DFT results

formula	symmetry	case	theory	remark	A_iso(¹¹⁵In) [MHz]	anisotropic ¹¹⁵In hyperfine interaction constant b (A∥ = a + 2b) [MHz]
bixbyite In2O3	Ia-3, no. 206	Cr replacing In, charge +2, spin 1/2, on the In site with 6 O at a mean 2.19 Å, about C2 symmetry, nucleus: In with 5 O at 2.14 to 2.17 Å, 3.47 Å from the atom with the most spin, mean of 2 alike	DD-PBE0 on HSE06 geometries	the isotropic part lacks core polarization	37.8	1.19